Q: What does r2SCAN+rVV10 give for the Na-Ag-Au compound Na₄AgAu (space group P4/mcc, no. 124)?
A: The ratio of the two largest principal plasma energies (smaller/larger) is 0.56, the solar absorptance of a flat surface is 21 %, the daylight transmittance at a film thickness of 10 nm is 61 %, the localized surface plasmon resonance quality factor −ε_1/ε_2 at 633 nm is 2.54, the reflectance (633 nm) is 79 % and the ΔR between polarizations at 633 nm is 25 points.

Task: estimate the r2SCAN meta-GGA result for the In-Ga compound In₆Ga (space group P2₁/c, no. 14).
Answer: ratio of the two largest principal plasma energies (smaller/larger) 0.82, solar absorptance of a flat surface 14 %, daylight transmittance at a film thickness of 10 nm 14 %, localized surface plasmon resonance quality factor −ε_1/ε_2 at 633 nm 1.77, reflectance (633 nm) 86 % and ΔR between polarizations at 633 nm 2 points

Q: What does r2SCAN meta-GGA give for Hf₅BN₄ (space group I4/m, no. 87)?
A: The ratio of the two largest principal plasma energies (smaller/larger) is 0.82, the solar absorptance of a flat surface is 35 %, the daylight transmittance at a film thickness of 10 nm is 64 %, the localized surface plasmon resonance quality factor −ε_1/ε_2 at 633 nm is 1.27, the reflectance (633 nm) is 64 % and the ΔR between polarizations at 633 nm is 5 points.

Q: What does r2SCAN meta-GGA give for barium titanium molybdenum oxide (Ba₂TiMoO₆) (space group Fm3̄m, no. 225)?
A: The ratio of the two largest principal plasma energies (smaller/larger) is 1, the solar absorptance of a flat surface is 67 %, the daylight transmittance at a film thickness of 200 nm is 27 %, the localized surface plasmon resonance quality factor −ε_1/ε_2 at 555 nm is 0.00 and the reflectance (555 nm) is 6 %.

Q: What does r2SCAN meta-GGA give for the Ca-Ag-Al compound CaAg₇Al₅ (space group Imm2, no. 44)?
A: The ratio of the two largest principal plasma energies (smaller/larger) is 0.96, the solar absorptance of a flat surface is 30 %, the localized surface plasmon resonance quality factor −ε_1/ε_2 at 1064 nm is 0.42, the reflectance (1064 nm) is 73 % and the ΔR between polarizations at 1064 nm is 1 points.

Task: estimate the r2SCAN meta-GGA result for sodium lithium tin antimonide (Na₄Li₈Sn₃Sb) (space group R3m, no. 160).
Answer: ratio of the two largest principal plasma energies (smaller/larger) 1, solar absorptance of a flat surface 61 %, daylight transmittance at a film thickness of 10 nm 45 %, localized surface plasmon resonance quality factor −ε_1/ε_2 at 633 nm 0.00, reflectance (633 nm) 32 % and ΔR between polarizations at 633 nm 27 points

Task: estimate the r2SCAN meta-GGA result for the Li-Cu-Al compound Li₂Cu₃Al (space group P6₃/mmc, no. 194).
Answer: ratio of the two largest principal plasma energies (smaller/larger) 1, solar absorptance of a flat surface 21 %, daylight transmittance at a film thickness of 10 nm 38 %, localized surface plasmon resonance quality factor −ε_1/ε_2 at 800 nm 1.57, reflectance (800 nm) 83 % and ΔR between polarizations at 800 nm 3 points

Task: estimate the r2SCAN meta-GGA result for SrGeSi4 (space group P-3m1) (remark: only rough, in a semimetal).
Answer: ratio of the two largest principal plasma energies (smaller/larger) 1

Q: What does r2SCAN meta-GGA give for the Ca-Mg-Ni-Pt compound Ca₈Mg₂NiPt (space group P422, no. 89)?
A: The ratio of the two largest principal plasma energies (smaller/larger) is 0.90, the solar absorptance of a flat surface is 28 %, the daylight transmittance at a film thickness of 10 nm is 55 %, the localized surface plasmon resonance quality factor −ε_1/ε_2 at 633 nm is 1.45, the reflectance (633 nm) is 72 % and the ΔR between polarizations at 633 nm is 9 points.

Task: estimate the r2SCAN meta-GGA result for NdAl2C2 (space group P-3m1).
Answer: ratio of the two largest principal plasma energies (smaller/larger) 1, solar absorptance of a flat surface 54 %, daylight transmittance at a film thickness of 200 nm 1 %, localized surface plasmon resonance quality factor −ε_1/ε_2 at 555 nm 0.00, reflectance (555 nm) 25 % and ΔR between polarizations at 555 nm 21 points

Q: What does r2SCAN meta-GGA give for A15 Nb₃Sb?
A: The ratio of the two largest principal plasma energies (smaller/larger) is 1, the solar absorptance of a flat surface is 40 %, the daylight transmittance at a film thickness of 10 nm is 14 %, the localized surface plasmon resonance quality factor −ε_1/ε_2 at 633 nm is 0.00, the reflectance (633 nm) is 56 % and the ΔR between polarizations at 633 nm is 0 points.

Q: What does r2SCAN meta-GGA give for FeCo5Ga4 (space group P4/mmm)?
A: The ratio of the two largest principal plasma energies (smaller/larger) is 1, the solar absorptance of a flat surface is 46 %, the daylight transmittance at a film thickness of 10 nm is 22 %, the localized surface plasmon resonance quality factor −ε_1/ε_2 at 555 nm is 0.00, the reflectance (555 nm) is 52 % and the ΔR between polarizations at 555 nm is 0 points.